Computed values

When CuBC4N4 (space group P-43m) (-0.8% biaxial strain in the (001) plane) is calculated with GGA-PBEsol (remark: without LO-TO splitting), the highest zone-center phonon is 2267 cm⁻¹. We ran r²SCAN on ordered Mg₀.₁₂₅Zn₀.₈₇₅S₀.₆₂₅Se₀.₃₇₅ (space group P3m1) (remark: without LO-TO splitting) and found that its highest zone-center phonon is 396 cm⁻¹. We ran r²SCAN on Cu₃AsSe₃S (space group R3m) (pressure: 4 GPa) (remark: without LO-TO splitting) and found that its highest zone-center phonon is 323 cm⁻¹. When wurtzite CdSe ([112̄0] axis strained uniaxially by +1.5%) is calculated with GGA-PBEsol (remark: without LO-TO splitting), the highest zone-center phonon is 183 cm⁻¹. We ran GGA-PBEsol on Ca₄MgTe₅ (space group R3̄m) (remark: without LO-TO splitting) and found that its highest zone-center phonon is 242 cm⁻¹. We ran GGA-PBEsol on HgPb₂Cl₄ (space group C2/m) (remark: without LO-TO splitting) and found that its highest zone-center phonon is 190 cm⁻¹. We ran HSE on Hf₂AlSi₂ (space group Immm) (remark: without LO-TO splitting) and found that its highest zone-center phonon is 453 cm⁻¹. When FePtNi₁₀ (space group C2/m) is calculated with EAM (force field) (remark: without LO-TO splitting), the highest zone-center phonon is 315 cm⁻¹. We ran GGA-PBEsol on LaAgCu₄ (space group F4̄3m) (remark: without LO-TO splitting) and found that its highest zone-center phonon is 251 cm⁻¹. When BaPt3P (space group P4mm) is calculated with PET-MAD-S 1.6 (machine-learned potential) (remark: without LO-TO splitting), the highest zone-center phonon is 343 cm⁻¹. When LaPbSbO₆ (space group P312) is calculated with BLYP (remark: without LO-TO splitting), the highest zone-center phonon is 592 cm⁻¹. When LiYCl₄ (space group C2/m) is calculated with rVV10 (remark: without LO-TO splitting), the highest zone-center phonon is 301 cm⁻¹.